Q: What does r2SCAN meta-GGA give for GaNiRh₂ in Fm3̄m?
A: The ε2^inter(0.5 eV) is 8.2, the ε2^inter(0.75 eV) is 11, the ε2^inter(1 eV) is 25, the ε2^inter(1.25 eV) is 45, the ε2^inter(1.5 eV) is 40 and the ε2^inter(2 eV) is 36.

Task: estimate the r2SCAN meta-GGA result for As₃Ca₂Zn₂ in C2/m.
Answer: shear modulus μ 37.9 GPa, E-modulus 93.9 GPa, Poisson's ratio 0.24, calculated density 4.76 g/cc, modulus of hydrostatic compression 59.6 GPa and A^U 0.41